Computed values

LDA gives defective SrTiO3 in the perovskite structure with 1 O vacancy and 2 Sr-site Na per 8 f.u. (lowest arrangement found, stress-free, space group Pm, pseudocubic axes a ≤ b ≤ c, single domain at 0 K and fixed strain) (remark: the same calculation in r2SCAN+rVV10 missed its lab check; a very soft mode makes the permittivity uncertain along one axis; the cell is polar, so this may be a frozen ferroelectric's response; its symmetry isn't settled; omits the quantum motion that keeps real SrTiO3 non-polar) a lower bound on the mean static permittivity of 720, a static permittivity along a of 285, a static permittivity along b of 151 and a lower bound on the static permittivity along c of 1800.
r2SCAN on HSE06 geometries gives a hafnium–hafnium defect pair (Hf_Al–Hf_Al) in AlN (charge +1, spin 1/2, about Cs symmetry, nucleus: N with 3 Al at 1.88 to 1.89 Å and 1 Hf at 2.08 Å, 2.08 Å from the atom with the most spin, mean of 2 alike) a quadrupole coupling eQVzz/h of ¹⁴N of -0.93 MHz and a net spin on the atom (in its Voronoi cell) of 0.033 electrons.
RPBE//rev-vdW-DF2 gives the reaction N(CH3)2* → CH3NCH2* + H* on Co/Si-terminated CoSi(100) precovered with 12.8 Si per nm² (1.17 nm² cell) (remark: not checked against measurements; the surface itself rearranges) a reaction energy (each species adsorbed separately) of 0.12 eV.
ωB97M-V//ωB97X-D3(BJ) predicts that the reactant adduct in the vapor-phase protolysis step InF2I + HI → InFI2 + HF (singlet) (remark: not checked against measurements) has an enthalpy at 298 K relative to the separated reactants of -38.7 kJ/mol.
HSE predicts that a rhodium atom occupying a zinc lattice site (Rh_Zn) in cubic ordered Mg0.25Zn0.75Se in P-43m (an ordered alloy) has a distance from the Rh atom to its nearest neighbour, Se (charge +1) of 2.42 Å, a displacement of the Rh atom from the lattice site (charge +1) of 0.01 Å, a distance from the Rh atom to its nearest neighbour, Se (charge 0) of 2.50 Å, a displacement of the Rh atom from the lattice site (charge 0) of 0.01 Å, a distance from the Rh atom to its nearest neighbour, Se (charge -1) of 2.49 Å and a displacement of the Rh atom from the lattice site (charge -1) of 0.29 Å.
HSE predicts that carbon interstitial near the heterointerface of an amorphous Al2O3 film on amorphous InGa3Zn2O8 (0.8 Å into the amorphous InGa3Zn2O8 from interface 2, bonded to 1 Ga + 2 O at charge +2, bonded to 1 Ga + 1 In + 1 O at charge 0, Fermi level at the VBM of amorphous InGa3Zn2O8, against graphite) (remark: one site in one model; includes a wider rearrangement of the stack; not checked against measurements) has a formation energy (charge +2) of -3.75 eV.
TASK predicts that an O vacancy with added 2 H near the interface of monoclinic HfO2(001) on amorphous SiO2 (2.0 Å into the amorphous SiO2 from interface 1) (remark: one site in one model; the passivant doesn't stay bonded at the defect; the same calculation in HSE06 missed its lab check) has a transition level above valence band of monoclinic HfO2 (+4/+2) of 1.77 eV.
r2SCAN on HSE06 geometries gives P on Si's site next to interstitial H in 3C-SiC in F-43m (3C polytype, charge +1, spin 1/2, about C3v symmetry, nucleus: H with 1 C at 1.09 Å and 1 P at 1.72 Å, part of the defect, 1.72 Å from the atom with the most spin) (remark: this charge is never the stable one) an isotropic ¹H hyperfine coupling a of -15.6 MHz, an axial ¹H hyperfine coupling b (A∥ = a + 2b) of 14.0 MHz and a net spin on the atom (in its Voronoi cell) of 0.041 electrons.
HSE06 on r2SCAN+rVV10 geometries predicts that Ga-doped tetragonal (P42/nmc) Hf0.75Zr0.25O2 with Ga on 12.5% of cation sites and compensating vacancies on 3.12% of O sites (stress-free, one quasi-random Hf21Zr7Ga4O62 cell) (remark: not checked against measurements; the tetragonal cell is distorted, and is tetragonal only on average) has a highest filled level relative to the polar Pca21 phase's (aligned at the anions) of 0.02 eV and a lowest empty level relative to the polar Pca21 phase's (aligned at the anions) of 0.00 eV.
GGA-PBEsol predicts that the band of the Si-O stretch of OH bonded to Si (mixed with the motion of the slab's own bonds; the 2nd highest in wavenumber of 3 such; 2 modes per cell) at the reacting site after the step O-H* + HfCl4 → O-HfCl3* + HCl on amorphous SiO2 with 4.1 OH per nm² (1.5 nm² cell) (remark: not checked against measurements; one small patch, and a learned potential made the glass; the product may have lower forms; rough, from few k-points) has an infrared intensity (per cell, summed over both in-plane directions) of 350 km/mol.
HSE06 ΔSCF on r2SCAN+rVV10 geometries gives an N atom (in C4H13N2Si; bonded to 2 C and Si) of the adsorbed product of the step O-H* + SiH(NMe2)3 → O-SiH(NMe2)2* + HNMe2 on chlorinated alpha-Al2O3 (0001) with 5.1 terminal Cl per nm² plus 5.1 bridging OH per nm² (coverage 0.73 per nm²) (remark: not checked against measurements; the product may have lower forms) a core-level N 1s binding-energy shift (relative to N bonded to 2 C and Si in gaseous SiH(NMe2)3) of 1.60 eV.
r2SCAN+rVV10 gives an In atom (in CH3In; bonded to C, and to 3 Pd of the surface) of reacted InMe3 (split into CH3In (on Pd) and 2 × CH3 (on Pd)) on uncovered (111) face of palladium (coverage 0.95 per nm²) (remark: other products may be lower) a bond length In-C of 2.15 Å, a shortest bond length In-Pd (to the surface) of 2.58 Å, a longest bond length In-Pd (to the surface) of 2.63 Å and a height above the adsorbate-free surface's top heavy atom of 2.1 Å.
HSE06 ΔSCF on r2SCAN geometries predicts that a tin–aluminum defect pair (Sn_Ga–Al_Ga) in GaN (charge +1, atom: N with 1 Al at 1.91 Å, 2 Ga at 1.98 Å and 1 Sn at 2.05 Å, 1.9 Å from the defect) (remark: such values missed their lab check) has a core-level N 1s binding-energy shift (relative to the perfect crystal) of 0.71 eV.
HSE06-D3//r2SCAN+rVV10 predicts that SiH3(NMe2) adsorbed on fluorinated anatase TiO2(001), with 4.7 terminal F per nm² (coverage 0.78 per nm², intact) (remark: not checked against measurements; the real surface's reconstruction is left out) has an adsorption energy (negative if bound) of -1.46 eV.
DD-PBE0 on HSE06 geometries predicts that C on O's site next to Ti on Hf's site in monoclinic HfO2 in P21/c (charge -1, spin 1/2, on the O site with 4 Hf at a mean 2.20 Å, about C1 symmetry, nucleus: C with 1 Ti at 1.98 Å and 3 Hf at 2.25 to 2.34 Å, part of the defect and with the most spin) (remark: this charge is never the stable one) has an isotropic ¹³C hyperfine coupling a of 32.8 MHz, an axial ¹³C hyperfine coupling b (A∥ = a + 2b) of 56.7 MHz and a net spin on the atom (in its Voronoi cell) of 0.703 electrons.
r2SCAN+rVV10//rev-vdW-DF2 gives O(ads) on Ir(211) with an existing CO coverage of 7.3 nm⁻² (1.09 nm² cell) (remark: the same calculation in rev-vdW-DF2 missed its lab check on clean surfaces; the layer rearranges into a higher form than its reference, and a lower one may exist; the layer has a lower arrangement that the search missed) a formation energy (against H2O(g) and H2(g)) of 0.30 eV and a change in adsorption energy from the clean surface (positive if weaker) of 0.53 eV.
GGA-PBEsol predicts that a single chlorine atom on the (0001) face of hafnium (remark: the same calculation in r2SCAN+rVV10 missed its lab check on barriers) has a hopping diffusion barrier in the easiest direction of 0.180 eV.
PBEsol on HSE06 geometries predicts that As on Si's site next to Se on Si's site in diamond cubic Si in Fd-3m (charge 0, spin 1/2, about C3v symmetry, nucleus: Si with 4 Si at 2.36 Å, 5.81 Å from the atom with the most spin, mean of 6 alike) (remark: probably depends on the cell's size) has a net spin on the atom (in its Voronoi cell) of 0.007 electrons.
GGA-PBEsol predicts that a single palladium adatom at a close-packed step of Ta(110) (remark: the same calculation in r2SCAN+rVV10 missed its lab check on barriers) has a hopping barrier on the upper terrace of 0.554 eV, a hopping barrier along the step's foot of 0.512 eV, a barrier for descending the step by a hop, from its upper edge of 1.143 eV, a Ehrlich-Schwoebel barrier by a hop (descent saddle less terrace saddle) of 0.735 eV, a barrier for descending the step by exchange, from its upper edge of 1.074 eV and a Ehrlich-Schwoebel barrier by exchange (descent saddle less terrace saddle) of 0.666 eV.
r2SCAN-D4//ωB97X-D3(BJ) predicts that the gas-phase ion-pair formation e⁻ + VCp(OH) → VCp⁺ + OH⁻ + e⁻ (remark: not checked against measurements) has a thermochemical threshold energy at 0 K of 9.47 eV.
r2SCAN on HSE06 geometries gives F on O's site next to W on Hf's site in HfZrO4 in Pc (polar orthorhombic phase, Hf and Zr in alternate (001) planes, charge 0, spin 3/2, on the O site with 2 Hf and 1 Zr at a mean 2.11 Å, about C1 symmetry, nucleus: F with 1 W at 2.20 Å, 1 Zr at 2.28 Å, 1 Hf at 2.32 Å and 1 O at 2.52 Å, part of the defect, 2.2 Å from the atom with the most spin) (remark: in a test radical the isotropic part was over 25% off the all-electron value) an isotropic ¹⁹F hyperfine coupling a of 29.8 MHz and an axial ¹⁹F hyperfine coupling b (A∥ = a + 2b) of 8.15 MHz.
HSE06 + one-dimensional multiphonon theory predicts that Mn on Zr's site in monoclinic ZrO2 in P21/c (net spin 4 μB at charge +1 and 3 μB at charge 0) (remark: the spin is unsure; the host also self-traps holes; from an extrapolated curve; near or past the s-wave limit, so it only shows fast capture; such values missed their lab check badly, and real capture can be far faster) has a direct multiphonon capture cross-section at 300 K (hole capture at charge 0) of 1.3e-14 cm², a direct multiphonon capture cross-section at 150 K (hole capture at charge 0) of 1.5e-14 cm², a direct multiphonon capture cross-section at 450 K (hole capture at charge 0) of 1.1e-14 cm², a direct multiphonon capture coefficient at 300 K (hole capture at charge 0) of 8.1e-08 cm³/s and an activation energy of the capture cross-section near 300 K (hole capture at charge 0) of -0.01 eV.
r2SCAN+rVV10 gives a single silver adatom at a close-packed step of Au(100) (remark: this method missed its lab check on barriers) a hopping barrier on the upper terrace of 0.581 eV, a hopping barrier along the step's foot of 0.359 eV, a barrier for descending the step by a hop, from its upper edge of 0.777 eV, a Ehrlich-Schwoebel barrier by a hop (descent saddle less terrace saddle) of 0.204 eV, a barrier for descending the step by exchange, from its upper edge of 0.562 eV and a Ehrlich-Schwoebel barrier by exchange (descent saddle less terrace saddle) of -0.011 eV.
B3LYP-D4/C-PCM predicts that the first transition state in the aqueous oxidation of the Si-H bond of SiH(OH)2-H by HO2⁻ (3 further explicit waters, etchant at 1 mol/L, multistep oxidation; at this point: Si-O forms) has a Si-H distance (bond to the leaving group) of 1.485 Å, a magnitude of the imaginary frequency of 122 cm-1, a Si-O distance (forming bond) of 2.292 Å and an angle between the forming bond and the bond to the leaving group of 75 degrees.